[mBEEF] yttrium manganese boride YMn2B2 in #139: density of electronic states g(E) within roughly 0.2 eV on either side of the Fermi level = 0.511 states/eV per atom, spin polarization near the Fermi level = -0.38 %, highest spin magnetic moment among all atomic sites = 2.084 Bohr magnetons
[HSE12] SrZnSbF in P4/nmm, neutral Zn interstitial, 32-atom cell (remark: doubtful): M_tot per cell = 0.000 Bohr magnetons
[MS1] Pb2AgClBr4 in #12 (remark: doubtful: it includes the strain energy of another functional's geometry): ΔH_f = -0.8 eV per atom
[r²SCAN+D3(BJ)] TeS2 in C2: Hill-averaged shear modulus G_H = 10.43 GPa, Hill Young's modulus E_H = 26.12 GPa, Voigt-Reuss-Hill Poisson ratio ν_VRH = 0.253, polycrystalline P-wave velocity = 2.839 km s⁻¹, shear sound speed (polycrystalline) = 1.634 km s⁻¹, Debye characteristic temperature from elastic data = 179.7 K
[HSE06] vanadium ruthenium cobalt silicide VRuCoSi3 in #160, neutral ruthenium-on-cobalt antisite (Ru_Co), 24-atom simulation cell: density of electronic states g(E) within roughly 0.4 eV on either side of the Fermi level = 0.420 states/eV per atom
[HSEsol] Pt-Sn compound Pt2Sn in #139, (100) facet, slab thickness = 7.8 Å: theoretical band gap = 0.0 eV
[PET-OMAD-S (machine-learned potential)] Al2In5P5Sb2 in #160: ΔH_f = -0.2 eV per atom
[r²SCAN+D3(BJ)-ATM] ordered Ba0.5Ca0.5Te2(100) surface in #125, slab thickness = 10.3 Å: surface energy per unit area = 0.5 J m-2
[r²SCAN+rVV10+SOC] TiMoSiC3 in P3m1, B substituting for C (site 1 of 6), 1 in 18: density of electronic states g(E) within roughly 0.4 eV on either side of the Fermi level = 0.257 states/eV per atom
[HSE06] Ta-W-Mo compound TaWMo2 in #123, (110) facet, slab thickness = 6.7 Å: theoretical band gap = 0.0 eV
[HSE06] LuH2O2Cl in Pnma, P substituting for O (site 1 of 2), 1 in 16: theoretical widest DOS gap near the Fermi level E_F = 2.289 eV, theoretical energy gap between occupied and unoccupied states = 1.530 eV, M_tot per cell = 1 Bohr magnetons
[r²SCAN+D3(BJ)] Hf2ZrSnSe8 in P2/m, As substituting for Se (site 3 of 4), 1 in 16: ΔE_sub = 1.8 eV